DFT results

Formula  Space group  System  Functional  Remark  Result
SiOC(CF3)(CHC(CF3)(O)) adsorbed on Ir(111)  -  -  RPBE//rev-vdW-DF2  the same calculation in rev-vdW-DF2 missed its lab check; some starts fell apart, so it may be short-lived  E_f vs. H2O(g), CH4(g), SiH4(g), HF(g) and H2(g) 10.58 eV
AlHI adsorbed on θ-CuAl2(001) with Al termination  -  -  rev-vdW-DF2  this method missed its lab check  E_f relative to Al(s) and HI(g) -1.72 eV
SiH2 adsorbate on Co(0001)  -  -  r2SCAN+rVV10//rev-vdW-DF2  the same calculation in rev-vdW-DF2 missed its lab check  ΔEf [SiH4(g)/H2(g) reference] -1.19 eV
SiBr(ads) on hex. MoSi2(10-11) (Si-term.)  -  -  optB88-vdW//rev-vdW-DF2  the same calculation in rev-vdW-DF2 missed its lab check  energy of formation from SiH4(g), HBr(g) and H2(g) -1.67 eV
Ru(C2H5) adsorbate on Ru(10-15)  -  -  RPBE//rev-vdW-DF2  the same calculation in rev-vdW-DF2 missed its lab check  ΔEf (vs. Ru(s), CH4(g), H2(g)) 1.60 eV
N on O's site in amorphous In-Zn oxide (In:Zn = 1:3)  -  at an O site originally bonded to Zn at 1.95 Å, Zn at 2.00 Å, Zn at 2.03 Å, In at 2.05 Å, Fermi level at the conduction band minimum, against ½N2 and ½O2  DD-PBE0  a learned potential made the glass; not checked against measurements, and a related check on crystals missed; a single hole may be bound too weakly; one site in one model  energy of formation for charge state 0 4.88 eV
an O vacancy near the interface of amorphous Al2O3 on amorphous InGaZnO4  -  2.5 Å into the amorphous InGaZnO4 from interface 2, at a site bonded to 1 Ga + 2 In + 1 Zn, Fermi level at the VBM of amorphous InGaZnO4, against O2 molecules  r²SCAN  one site in one model; not converged with the cell's size; not checked against measurements  formation energy for a defect charge of 0 3.85 eV
oxygen interstitial defect in amorphous In-Ga-Zn oxide of metal composition In:Ga:Zn = 3:2:1  -  at a site where it rests at charge 0 as a peroxide ion, with O bonded to In at 2.13 Å, In at 2.27 Å, and O bonded to In at 2.23 Å, In at 2.25 Å, In at 2.34 Å, Fermi level at the conduction band minimum, against ½O2  HISS  a learned potential made the glass; not checked against measurements, and a related check on crystals missed; one site in one model  energy of formation for charge state 0 1.04 eV; energy of formation for charge state -2 -1.83 eV
N on O's site in amorphous In-Ga oxide (In:Ga = 1:5)  -  at an O site originally bonded to Ga at 1.87 Å, Ga at 1.94 Å, In at 2.16 Å, Fermi level at the conduction band minimum, against ½N2 and ½O2  HSE06 (relaxed in HSE06)  a learned potential made the glass; not checked against measurements, and a related check on crystals missed; one site in one model  energy of formation for charge state 0 4.52 eV; energy of formation for charge state -1 2.86 eV
(O2)_i in a-GaZnO (Ga:Zn = 1:2)  -  at a site beside a void where it rests at charge 0 as a triplet O2 molecule, with O bonded to no metal, and O bonded to no metal, Fermi level at the conduction band minimum, against O2 gas  r²SCAN  a learned potential made the glass; not checked against measurements, and a related check on crystals missed; without dispersion; one site in one model; includes a lasting rearrangement of the glass  energy of formation for charge state -2 -0.95 eV
F occupying the oxygen site in underdense a-InGaZnO4 (ρ = 4.75 g cm⁻³)  -  at an O site originally bonded to Ga at 1.82 Å, In at 2.15 Å, In at 2.16 Å, Fermi level at the conduction band minimum, against ½F2 and ½O2  HISS  a learned potential made the glass; not checked against measurements; one site in one model; includes a lasting rearrangement of the glass  energy of formation for charge state -1 -0.40 eV
Ta(CH3O)3(NH3) adsorbed on N-terminated ε-TaN(10-11)  -  -  optB88-vdW//rev-vdW-DF2  the same calculation in rev-vdW-DF2 missed its lab check  formation energy relative to Ta(s), CH4(g), H2O(g), NH3(g) and H2(g) -3.30 eV
Al(CH3CH(CH2)CH3)(iPr-amd) adsorbed on Al/Ni-terminated NiAl(110)  -  iPr-amd: N,N'-diisopropylacetamidinate  rev-vdW-DF2  this method missed its lab check  formation energy w.r.t. Al(s) + CH4(g) + NH3(g) + H2(g) 6.43 eV
Al(CH3)3Cl adsorbate on Mo(111)  -  -  RPBE//rev-vdW-DF2  the same calculation in rev-vdW-DF2 missed its lab check; some starts fell apart, so it may be short-lived  formation energy w.r.t. Al(s) + CH4(g) + HCl(g) + H2(g) 0.00 eV
cobalt disilicide (CoSi2)  Fm-3m, cubic  neutral Va_Co, rich limits set by the pure elements or spontaneous vacancies, ignoring other compounds  optB86b-vdW on r2SCAN geometries  not checked against measurements  defect formation energy (Co-rich) 2.11 eV; defect formation energy (Si-rich) 0.77 eV
C2H5 on Al/Rh-terminated RhAl(110)  -  -  rev-vdW-DF2  this method missed its lab check  ΔEf [CH4(g)/H2(g) reference] 1.27 eV
Ir(CH2CHCH2)(CO)2 adsorbed on Al/Ir-terminated IrAl(110)  -  -  optB88-vdW//rev-vdW-DF2  the same calculation in rev-vdW-DF2 missed its lab check  formation energy w.r.t. Ir(s) + CH4(g) + H2O(g) + H2(g) 4.50 eV
SiH2 on Co/Si-terminated CoSi(100) in the presence of preadsorbed silicon (12.8 × 10¹⁴ atoms/cm²)  -  1.17 nm² cell  optB88-vdW//rev-vdW-DF2  the same calculation in rev-vdW-DF2 missed its lab check on clean surfaces  ΔEf [SiH4(g)/H2(g) reference] -0.32 eV; ΔΔE_ads vs. clean surface (positive = weaker binding) 0.43 eV
CH2C adsorbate on Pt(111)  -  -  r2SCAN+rVV10//rev-vdW-DF2  the same calculation in rev-vdW-DF2 missed its lab check  ΔEf [CH4(g)/H2(g) reference] 1.58 eV
CH3C(CH2)(CH3)N adsorbate on W(110)  -  -  r2SCAN+rVV10//rev-vdW-DF2  the same calculation in rev-vdW-DF2 missed its lab check  energy of formation from CH4(g), NH3(g) and H2(g) 1.11 eV
hydrogen interstitial defect in amorphous In-Ga-Zn oxide of metal composition In:Ga:Zn = 2:2:1  -  mean over 5 sites with 1 In + 1 Ga around the hydroxyl's O, Fermi level at the conduction band minimum, against ½H2  HSE06  a learned potential made the glass; not checked against measurements  energy of formation for charge state +1 -0.61 eV
single water molecule incorporated molecularly or as two hydroxyl groups in amorphous indium gallium zinc oxide (In:Ga:Zn = 4:1:1)  -  at a site beside a void where it rests at charge 0 as two hydroxyls, with O bonded to In at 2.29 Å, In at 2.30 Å, In at 2.36 Å, and O bonded to In at 2.16 Å, In at 2.26 Å, In at 2.29 Å, Fermi level at the conduction band minimum, against water vapour  r²SCAN  a learned potential made the glass; not checked against measurements, and a related check on crystals missed; without dispersion; one site in one model; includes a lasting rearrangement of the glass  energy of formation for charge state 0 -1.30 eV
interstitial F in amorphous Ga-Zn oxide (Ga:Zn = 1:1)  -  at a site where it rests at charge -1 as a fluoride ion, with F bonded to Zn at 1.95 Å, Zn at 1.97 Å, Zn at 2.43 Å, Fermi level at the conduction band minimum, against ½F2  HSE06  a learned potential made the glass; not checked against measurements; one site in one model  energy of formation for charge state -1 -3.74 eV
CHCHCCH adsorbate on Rh(211)  -  -  RPBE//rev-vdW-DF2  the same calculation in rev-vdW-DF2 missed its lab check  ΔEf [CH4(g)/H2(g) reference] 5.16 eV